{"formula": "gaseous ZnH(OH)", "case": "name: hydrido(hydroxo)zinc", "xc": "binary-encounter-Bethe (BEB) theory on Hartree-Fock orbitals with an ωB97M-V threshold", "remark": "not checked against measurements", "total electron-impact ionization cross section at 12 eV [Å²]": 0.0694}
{"formula": "reaction Ru(cymene)(chd)* + O* → Ru(chd)* + cyclo[C(CH(CH3)2)CHCHC(CH3)(O)CHCH]* on Ru(10-15) precovered with 5.9 O per nm²", "case": "1.69 nm² cell, chd: 1,3-cyclohexadiene, cymene: p-cymene", "xc": "rev-vdW-DF2", "remark": "this method missed its lab check on clean surfaces' barriers; the layer rearranges into a higher form than its reference, and a lower one may exist; the search may have missed a lower arrangement of the layer; an earlier saddle may be higher; the clean surface's cell may differ in width", "energy of the transition state less that on the clean surface, both relative to the gas [eV]": 2.41}
{"formula": "SiC", "sg": "No. 216", "case": "stretched along [100] with all other stress components relaxed to a constant 8 GPa hydrostatic pressure, stress and strain in excess of their hydrostatic values", "xc": "r²SCAN", "transverse strain (perpendicular to the load and to [010], at 30% tensile strain) [%]": -2.7, "transverse strain (perpendicular to the load and to [010], at 32.5% tensile strain) [%]": -2.4, "transverse strain (perpendicular to the load and to [010], at 35% tensile strain) [%]": -2.7, "transverse strain (perpendicular to the load and to [010], at 37.5% tensile strain) [%]": -2.9, "transverse strain (perpendicular to the load and to [010], at 40% tensile strain) [%]": -3.6}
{"formula": "the product complex of the gas-phase ligand exchange Hf(CH3O)2(CH3)2 + Al(CH3)3 → Hf(CH3O)(CH3)3 + Al(CH3O)(CH3)2", "case": "singlet", "xc": "ωB97M-V//ωB97X-D3(BJ)", "remark": "not checked against measurements", "enthalpy at 298 K relative to the separated reactants [kJ/mol]": -138.3}
{"formula": "beta-Ga2O3", "case": "substitutional Be impurity at the Ga site next to a substitutional Li impurity at the Ga site, charge -2, spin 1/2, on the Ga site with 4 O at a mean 1.84 Å and the Ga site with 6 O at a mean 2.00 Å, about C1 symmetry, nucleus: Li with 6 O at 1.97 to 2.29 Å, part of the defect, 2.26 Å from the atom with the most spin", "xc": "HSE", "principal ⁷Li hyperfine value (smallest in size) [MHz]": 2.74, "principal ⁷Li hyperfine value (middle in size) [MHz]": -2.98, "principal ⁷Li hyperfine value (largest in size) [MHz]": -3.31}
{"formula": "alpha-Al2O3", "sg": "No. 167", "case": "substitutional Hf impurity at the Al site next to an O self-interstitial, minimum-energy configuration at every charge state", "xc": "DD-r2SCAN", "remark": "not checked against measurements", "lowest principal value of the elastic dipole (positive if it expands the crystal) (charge -1, Fermi level at the valence band top) [eV]": 19.8, "middle principal value of the elastic dipole (positive if it expands the crystal) (charge -1, Fermi level at the valence band top) [eV]": 34.6, "highest principal value of the elastic dipole (positive if it expands the crystal) (charge -1, Fermi level at the valence band top) [eV]": 40.6}
{"formula": "monoclinic HfO2", "sg": "P21/c", "case": "Si on Hf's site next to a vacancy of O, on the O site with 3 Hf neighbours at a mean 2.08 Å, net spin 1 μB at charge +1 and 0 μB at charge 0, in a metastable form at charge +1", "xc": "HSE06 + one-dimensional multiphonon theory", "remark": "one charge is never the lowest (negative U); the host also self-traps holes; depends on where the coupling is taken; such values missed their lab check badly, and real capture can be far faster", "direct multiphonon capture cross-section at 300 K (hole capture at charge 0) [cm²]": 4.2e-23, "direct multiphonon capture cross-section at 150 K (hole capture at charge 0) [cm²]": 3.3e-24, "direct multiphonon capture cross-section at 450 K (hole capture at charge 0) [cm²]": 5.5e-22, "direct multiphonon capture coefficient at 300 K (hole capture at charge 0) [cm³/s]": 2.8e-16, "activation energy of the capture cross-section near 300 K (hole capture at charge 0) [eV]": 0.14}
{"formula": "AlH(CH3)2/RhAl(110) adsorption system (Al/Rh-terminated, 3.0 PF3/nm² preadsorbed)", "case": "lateral cell area: 1.01 nm²", "xc": "RPBE//rev-vdW-DF2", "remark": "the same calculation in rev-vdW-DF2 missed its lab check on clean surfaces; a bond is so stretched that an adsorbate may be little more than its pieces", "change in adsorption energy from the clean surface (positive if weaker) [eV]": 0.61}
{"formula": "a free-standing (001) film of 6 cation layers cut from tetragonal (P42/nmc) Hf0.5Zr0.5O2", "case": "indexed on a 3.6 × 3.6 × 5.2 Å cell, Hf and Zr in alternate planes, with 4 H2O taken up on each face per 26 Å² cell", "xc": "r2SCAN+rVV10", "remark": "this method missed its lab check; it may have no barrier to the lower form; only metastable", "surface energy (mean of both faces, relative to the crystal and free H2O at 0 K) [J/m²]": -0.90}
{"formula": "SiH3N(CH3)2(ad) → SiH2N(CH3)2(ad) + H(ad) on RuSi(110) (CsCl prototype, Ru/Si-terminated) with CO precoverage 6.2 nm⁻²", "case": "lateral cell area: 0.97 nm²", "xc": "r2SCAN+rVV10//rev-vdW-DF2", "remark": "the same calculation in rev-vdW-DF2 missed its lab check on clean surfaces' barriers; the surface itself rearranges", "energy of the transition state relative to the gas-phase reactant [eV]": -1.07, "energy of the transition state less that on the clean surface, both relative to the gas [eV]": 1.08}
{"formula": "γ-InSe:Br (R3m) with 2% of Se replaced by Br (3.4 × 10^20 cm^-3)", "case": "layered bulk, periodic neutral impurities, site with 3 In neighbors in the layer's upper half (z), cell held at the host r2SCAN+rVV10 lattice, point group 3m at the dopant, SOC neglected", "xc": "LAK on r2SCAN+rVV10 geometries", "remark": "the same calculation in HSE06 missed its lab check; another form is close in energy, and other methods may prefer it; the sampled k-points may miss some valleys", "rise of the absorption edge (undoped host with as many electrons in jellium) [eV]": 0.695, "optical effective mass (undoped host with as many electrons in jellium) [m_e]": 0.321, "unscreened plasma energy (undoped host with as many electrons in jellium) [eV]": 1.21}
{"formula": "[Pd(C3H4N2)2(H2O)2]²⁺(aq)", "case": "square planar, singlet, ligand bound by 2 ring N, protonated at ring N ×2; ligand, in any protonation state: imidazole", "xc": "ωB97M-V/SMD//B3LYP-D4 with 12 explicit outer waters", "remark": "a structure keeps a stray imaginary mode", "total intrinsic atomic orbital charge on the outer waters [e]": 0.48}
{"formula": "a-InGaZnO (In:Ga:Zn = 3:1:1)", "case": "Ga atom (bonded to 5 O; 3.92 Å from the defect) at interstitial H (charge -1; as H on metal; nearest metals In at 1.8 Å, In at 2.0 Å, Ga at 3.2 Å, Zn at 3.3 Å and Ga at 3.5 Å)", "xc": "LAK on r2SCAN geometries", "remark": "such values missed their lab check; a learned potential made the glass; usually not the lowest form at this charge", "quadrupole coupling C_Q of ⁷¹Ga [MHz]": -21.0}
{"formula": "B1 MgO", "case": "substitutional Al impurity at the Mg site next to a substitutional N impurity at the O site, spin-1/2 center with charge +1 and roughly C_2v symmetry", "xc": "r2SCAN on HSE06 geometries", "net spin on all the Al atoms [electrons]": -0.01, "net spin on all the Mg atoms [electrons]": 0.05, "net spin on all the N atoms [electrons]": 0.76, "net spin on all the O atoms [electrons]": 0.20}
{"formula": "first transition state for Al-N bond cleavage by HF with H3O⁺ in the AlN cluster model AlCl2(H2O)-NHAl(OH)2(H2O) in water", "case": "3 further explicit waters, etchant at 1 mol/L, its parts already together, a path on which the metal first binds the new group; at this point: Al-F forms", "xc": "B3LYP-D4/C-PCM", "Al-N distance (bond to the leaving group) [Å]": 1.894, "magnitude of the imaginary frequency [cm-1]": 139, "Al-F distance (forming bond) [Å]": 2.595, "angle between the forming bond and the bond to the leaving group [degrees]": 77}
{"formula": "a-InGaZnO (In:Ga:Zn = 2:1:1)", "case": "O atom (bonded to 2 In, 1 Ga and 1 Zn; to 1 In, 1 Ga and 1 Zn without the defect; 2.54 Å from the defect) at an O vacancy with one H 3.7 Å away (charge -1; as H on metal; the missing O was bonded to 1 In, 1 Ga and 1 Zn; the metals nearest to the vacant site are In at 2.2 Å, In at 2.6 Å, Ga at 3.3 Å, Zn at 3.6 Å and Ga at 3.8 Å)", "xc": "r²SCAN", "remark": "such values missed their lab check; a learned potential made the glass; it may ionize in a larger cell; metals trap two of the electrons, and in HSE06 such forms are almost never as stable as charge +1; includes a lasting rearrangement of the glass", "quadrupole coupling C_Q of ¹⁷O [MHz]": -3.40, "field-gradient asymmetry η": 0.73}